First-principles data

[HSE] ordered InAs₀.₂₅P₀.₇₅ (P4̄3m, no. 215), hydrogen interstitial, alloy with an ordered atomic arrangement: shortest H–P bond length, q = +1 = 1.44 Å